Computed values

Hf_W defect in a free-standing 2H-WS2 monolayer was studied in HSE (remark: such sites, shapes and spins missed their lab check), where its d_NN(Hf–S), q = +1 equals 2.50 Å, its Bader charge of Hf for the defect in charge state +1 equals 2.01 e, its d_NN(Hf–S), q = 0 equals 2.49 Å, its Bader charge of Hf for the defect in charge state 0 equals 1.99 e, its μ_spin, net, at charge -1 equals 1 μ_B and its d_NN(Hf–S), q = -1 equals 2.50 Å.